We ran DD-PBE0 on HSE06 geometries on Al on the Si site paired with F on the O site in hafnon (hafnium silicate) (charge +1, spin 1/2, about C1 symmetry, nucleus: O with 1 Al at 1.79 Å and 2 Hf at 2.20 to 2.36 Å, with the most spin) and found that its isotropic ¹⁷O HFCC is -48.7 MHz, its A_dip(¹⁷O) (A∥ = A_iso + 2A_dip) is -126 MHz, its ¹⁷O quadrupolar coupling constant C_Q is -14.7 MHz and its local spin population from Voronoi analysis is 0.849 electrons.
When Ni on the Ti site in rutile (titanium dioxide) (charge -1, spin 1/2, about C2h symmetry, nucleus: O with 2 Ti at 1.87 to 2.02 Å and 1 Ni at 1.91 Å, 1.91 Å from the atom with the most spin, mean of 4 alike) is calculated with PBEsol on HSE06 geometries, the isotropic ¹⁷O HFCC is -10.2 MHz, the A_dip(¹⁷O) (A∥ = A_iso + 2A_dip) is -0.40 MHz, the ¹⁷O quadrupolar coupling constant C_Q is -5.44 MHz and the local spin population from Voronoi analysis is -0.002 electrons.
We ran r²SCAN on HSE06 geometries on Sr on the La site paired with H at an interstitial site in hexagonal lanthanum oxide (P-3m1) (charge -1, spin 1/2, about Cs symmetry, nucleus: O with 4 La at 2.34 to 2.45 Å and 1 H at 2.50 Å, 2.5 Å from the atom with the most spin, mean of 3 alike) (remark: this charge is never the stable one; in a test radical the isotropic part was over 25% off the all-electron value) and found that its isotropic ¹⁷O HFCC is -12.5 MHz and its A_dip(¹⁷O) (A∥ = A_iso + 2A_dip) is -9.07 MHz.
When B on Si's site next to interstitial Na in alpha-quartz SiO2 (P3221) (charge +1, spin 1/2, about C1 symmetry, nucleus: O with 1 Si at 1.67 Å and 1 Na at 2.26 Å, with the most spin) is calculated with HSE06 (remark: not fully relaxed), the isotropic ¹⁷O HFCC is -43.0 MHz, the A_dip(¹⁷O) (A∥ = A_iso + 2A_dip) is -133 MHz, the ¹⁷O quadrupolar coupling constant C_Q is -15.4 MHz, the η_EFG is 0.48, the local spin population from Voronoi analysis is 0.907 electrons and the local s-channel spin population (PAW-sphere projection) is 0.012 electrons.
We ran HSE06 on Li on the Zn site paired with F at an interstitial site in InGaZnO₄ (IGZO) (P2/m) (Ga and Zn ordered in rows, charge +1, spin 3/2, about C1 symmetry, nucleus: O with 2 Ga at 1.85 to 2.10 Å, 3.9 Å from the atom with the most spin) and found that its isotropic ¹⁷O HFCC is -16.4 MHz, its A_dip(¹⁷O) (A∥ = A_iso + 2A_dip) is -32.5 MHz, its ¹⁷O quadrupolar coupling constant C_Q is -9.39 MHz, its η_EFG is 0.29, its local spin population from Voronoi analysis is 0.614 electrons and its local s-channel spin population (PAW-sphere projection) is 0.011 electrons.
When Si on the Hf site paired with Zr on the Hf site in baddeleyite-type hafnium oxide (charge +1, spin 1/2, about C1 symmetry, nucleus: O with 3 Hf at 2.04 to 2.14 Å, 2.7 Å from the atom with the most spin) is calculated with HSE06, the isotropic ¹⁷O HFCC is -5.64 MHz, the A_dip(¹⁷O) (A∥ = A_iso + 2A_dip) is -5.21 MHz, the ¹⁷O quadrupolar coupling constant C_Q is 0.62 MHz, the η_EFG is 0.79, the local spin population from Voronoi analysis is 0.029 electrons and the local s-channel spin population (PAW-sphere projection) is 0.001 electrons.
When Ag on the Sn site in rutile tin dioxide (P4₂/mnm) (charge -1, spin 1, about D2h symmetry, nucleus: O with 2 Sn at 2.02 Å and 1 Ag at 2.12 Å, 2.12 Å from the atom with the most spin, mean of 2 alike) is calculated with PBEsol on HSE06 geometries, the isotropic ¹⁷O HFCC is -47.7 MHz, the A_dip(¹⁷O) (A∥ = A_iso + 2A_dip) is -10.9 MHz, the ¹⁷O quadrupolar coupling constant C_Q is 7.53 MHz and the local spin population from Voronoi analysis is 0.140 electrons.
When Al on the Si site paired with Al on the Si site in zircon (ZrSiO₄) (charge -1, spin 1/2, about Cs symmetry, nucleus: O with 1 Al at 1.81 Å and 2 Zr at 2.22 to 2.34 Å, with the most spin) is calculated with PBEsol on HSE06 geometries (remark: this charge is never the stable one), the isotropic ¹⁷O HFCC is -17.1 MHz, the A_dip(¹⁷O) (A∥ = A_iso + 2A_dip) is -68.4 MHz, the ¹⁷O quadrupolar coupling constant C_Q is -6.66 MHz and the local spin population from Voronoi analysis is 0.470 electrons.
We ran r²SCAN on HSE06 geometries on Zn on the Ga site paired with H at an interstitial site in β-gallium oxide (C2/m) (charge +1, spin 1/2, on the Ga site with 4 O at a mean 1.84 Å, about C1 symmetry, nucleus: O with 2 Ga at 1.91 to 2.04 Å and 1 Zn at 2.01 Å, with the most spin) (remark: in a test radical the isotropic part was over 25% off the all-electron value) and found that its isotropic ¹⁷O HFCC is -95.6 MHz and its A_dip(¹⁷O) (A∥ = A_iso + 2A_dip) is -99.6 MHz.
We ran DD-PBE0 on HSE06 geometries on Al on the Ge site paired with Al on the Ge site in α-quartz germanium dioxide (P3₁21) (charge -1, spin 1/2, about C1 symmetry, nucleus: O with 1 Ge at 1.71 Å and 1 Al at 1.73 Å, 2.73 Å from the atom with the most spin) and found that its isotropic ¹⁷O HFCC is -8.90 MHz, its A_dip(¹⁷O) (A∥ = A_iso + 2A_dip) is -6.06 MHz, its ¹⁷O quadrupolar coupling constant C_Q is -6.23 MHz and its local spin population from Voronoi analysis is 0.032 electrons.
We ran DD-PBE0 on HSE06 geometries on Ge on the Y site paired with Hf on the Y site in cubic yttrium oxide (charge -1, spin 1/2, on the Y site with 6 O at a mean 2.28 Å and the Y site with 6 O at a mean 2.28 Å, about C1 symmetry, nucleus: O with 3 Y at 2.14 to 2.21 Å, 3.39 Å from the atom with the most spin) and found that its isotropic ¹⁷O HFCC is -12.0 MHz, its A_dip(¹⁷O) (A∥ = A_iso + 2A_dip) is -2.04 MHz and its local spin population from Voronoi analysis is 0.026 electrons.
We ran r²SCAN on HSE06 geometries on N on the O site paired with Si on the Al site in α-alumina (R-3c) (charge -1, spin 1/2, about C1 symmetry, nucleus: O with 1 Si at 1.76 Å and 3 Al at 1.88 to 2.07 Å, 1.76 Å from the atom with the most spin, mean of 2 alike) (remark: this charge is never the stable one; in a test radical the isotropic part was over 25% off the all-electron value) and found that its isotropic ¹⁷O HFCC is -103 MHz and its A_dip(¹⁷O) (A∥ = A_iso + 2A_dip) is -7.67 MHz.
When Ge on C's site next to O on C's site in C (Fd-3m) (charge -1, spin 1/2, about C1 symmetry, nucleus: O with 1 C at 1.31 Å and 1 Ge at 1.71 Å, part of the defect, 1.88 Å from the atom with the most spin) is calculated with PBEsol on HSE06 geometries, the isotropic ¹⁷O HFCC is -170 MHz, the A_dip(¹⁷O) (A∥ = A_iso + 2A_dip) is -13.3 MHz and the local spin population from Voronoi analysis is 0.103 electrons.
When Te on the O site in wurtzite zinc oxide (P6₃mc) (charge +1, spin 1/2, about C1 symmetry, nucleus: O with 4 Zn at 1.95 to 2.01 Å, 3.18 Å from the atom with the most spin) is calculated with DD-PBE0 on HSE06 geometries, the isotropic ¹⁷O HFCC is -27.4 MHz, the A_dip(¹⁷O) (A∥ = A_iso + 2A_dip) is -14.2 MHz, the ¹⁷O quadrupolar coupling constant C_Q is -1.34 MHz and the local spin population from Voronoi analysis is 0.088 electrons.
When Ir on the Zr site in monoclinic zirconia (P2₁/c) (charge +1, spin 1, about C1 symmetry, nucleus: O with 1 Ir at 1.98 Å and 2 Zr at 2.20 to 2.22 Å, 1.98 Å from the atom with the most spin) is calculated with r²SCAN on HSE06 geometries (remark: the ground state is unsure; in a test radical the isotropic part was over 25% off the all-electron value), the isotropic ¹⁷O HFCC is -8.13 MHz and the A_dip(¹⁷O) (A∥ = A_iso + 2A_dip) is -9.72 MHz.
We ran r²SCAN on HSE06 geometries on F on the O site paired with H at an interstitial site in MgO (magnesium oxide) (Fm-3m) (charge +1, spin 1/2, about C3v symmetry, nucleus: O with 1 H at 1.92 Å and 6 Mg at 2.08 to 2.16 Å, 1.92 Å from the atom with the most spin, mean of 3 alike) (remark: this charge is never the stable one; in a test radical the isotropic part was over 25% off the all-electron value) and found that its isotropic ¹⁷O HFCC is -82.8 MHz and its A_dip(¹⁷O) (A∥ = A_iso + 2A_dip) is -22.7 MHz.
When Ir on the Ti site in tetragonal strontium titanate (I4/mcm) (charge +2, spin 3/2, about C1 symmetry, nucleus: O with 1 Ir at 1.89 Å, 1 Ti at 2.12 Å and 2 Sr at 2.67 to 2.77 Å, 1.89 Å from the atom with the most spin, mean of 2 alike) is calculated with PBEsol on HSE06 geometries (remark: some of the distortion may be the host's own), the isotropic ¹⁷O HFCC is -2.02 MHz, the A_dip(¹⁷O) (A∥ = A_iso + 2A_dip) is 5.79 MHz, the ¹⁷O quadrupolar coupling constant C_Q is -4.58 MHz and the local spin population from Voronoi analysis is 0.231 electrons.
We ran r²SCAN on HSE06 geometries on W on the Hf site paired with a missing Hf atom in HfZrO₄ (HZO) (Pc) (polar orthorhombic phase, Hf and Zr in alternate (001) planes, charge -1, spin 1/2, about C1 symmetry, nucleus: O with 2 Zr at 2.15 to 2.28 Å, 2 Hf at 2.17 to 2.25 Å and 1 O at 2.23 Å, 2.23 Å from the atom with the most spin) (remark: this charge is never the stable one; in a test radical the isotropic part was over 25% off the all-electron value) and found that its isotropic ¹⁷O HFCC is -52.3 MHz and its A_dip(¹⁷O) (A∥ = A_iso + 2A_dip) is -28.1 MHz.
When Al on the Si site paired with B on the Si site in Si₂N₂O (disilicon dinitride oxide) (Cmc2₁) (charge -1, spin 1/2, about C1 symmetry, nucleus: O with 1 B at 1.46 Å and 1 Si at 1.61 Å, 2.42 Å from the atom with the most spin) is calculated with DD-PBE0 on HSE06 geometries, the isotropic ¹⁷O HFCC is -26.4 MHz, the A_dip(¹⁷O) (A∥ = A_iso + 2A_dip) is -6.00 MHz, the ¹⁷O quadrupolar coupling constant C_Q is -6.61 MHz and the local spin population from Voronoi analysis is 0.034 electrons.